Computed values

NdTh2N3 (Fddd), (010) surface plane by RPBE -> carbon adsorption energy calculated with the RPBE functional 2.23 eV
AgInTeSe (I212121), (012) surface by RPBE (remark: relaxed again to a volume 10% larger than its try's) -> carbon adsorption energy calculated with the RPBE functional 4.59 eV
Ag2HgSiTeSe3 (Cm), (010) surface by RPBE (remark: relaxed again to a volume 12% larger than its try's) -> carbon adsorption energy calculated with the RPBE functional 4.48 eV
full-Heusler Fe2NbGa, (110) surface plane by RPBE -> carbon adsorption energy calculated with the RPBE functional 0.77 eV
LuYIr8B8 (P-4m2), (001) surface plane by RPBE -> carbon adsorption energy calculated with the RPBE functional 2.63 eV
PtGeS (Pca21), (010) surface by RPBE -> carbon adsorption energy calculated with the RPBE functional 4.01 eV
Ga2TeS2 (I41md), (110) surface by RPBE (remark: relaxed again to a volume 10% larger than its try's) -> carbon adsorption energy calculated with the RPBE functional 3.62 eV
Ag2BeSiS4 (I-4), (100) surface plane by RPBE -> carbon adsorption energy calculated with the RPBE functional 3.75 eV